Formula  Symmetry  System  Functional  Result
Ni7Ga2O10  P1  (11-1) surface  r2SCAN+U  E_surf 1.3 J/m2
Cu1 Rb1 Te1  #194  -  r2SCAN  volumetric mass density 4.95 g/cm^3; formation energy ΔEcp relative to the most competing phases 13 meV per atom; atomization energy per atom 3.00 eV per atom
Na3ScBr6  P21/c  -  r2SCAN+rVV10  net magnetic moment μ 0.0 μ_B/atom
Ba3 Hf2 Nb1 O12 Ta1  #65  -  HSE06  volumetric mass density 7.52 g/cm^3; formation energy ΔEcp relative to the most competing phases 10 meV per atom